[r²SCAN+U+rVV10] MnFr₃O₄ [Imm2]: minimum Mn–O interatomic distance = 1.69 Å, minimum Fr–O interatomic distance = 2.81 Å
[DFT (r2SCAN)] InRh₂Y₂ [C2/c]: partial DOS of Y 4d states at EF per eV and Y atom = 0.58, partial DOS of Rh 4d states at EF per eV and Rh atom = 0.48, partial DOS of In 5s states at EF per eV and In atom = 0.051, partial DOS of In 5p states at EF per eV and In atom = 0.52